Calculated properties

Crystal  Space group  Method  Calculated band gap [eV]
Sr3MoS6  C2/m  r²SCAN  0.18